## ordered CdS0.25Te0.75 [#121]
r2SCAN+D4+SOC results
electron effective mass m*: 0.10 m₀

## AlCo3Ge2 [P6/mmm]
r²SCAN results
magnetization M: 0.11 Bohr magnetons per atom

## CsK3Ag2Sb2 [#6]
HSE06 results
Γ-point frequency of the computational cell's topmost phonon branch: 186.8 1/cm
energy relative to the composition-weighted average of K2AgSb and Cs2AgSb in their Cmcm forms: 12.99 meV atom⁻¹

## WAl [Fd-3m]
LDA results
computed VBM–CBM gap: 0.00 eV

## Rb4ZnSb2 [#166]
GGA-PBEsol results
formation energy from the elements: -0.40 eV atom⁻¹

## Ta2W2Cu [#139]
LDA (VWN) results
density of states N(E) averaged over approximately EF ± 0.2 eV: 0.631 states/eV per atom

## CsKRb2Ag4Te4 [#107]
GW (G₀W₀@PBEsol) results
computed VBM–CBM gap: 1.50 eV

## cubic CdTe
GGA-PBEsol results
ν_VRH: 0.348
longitudinal sound speed in the polycrystalline material: 3.233 km/s
shear sound speed (polycrystalline): 1.559 km/s
ΘD (elastic): 160.5 K
observed: Poisson's ratio = 0.4, longitudinal speed of sound = 3.4 km/s (zincblende, 300 K), transverse speed of sound = 1.7 km/s (zincblende, 300 K), Debye temperature = 160 K (zincblende, calorimetric, low-temperature limit)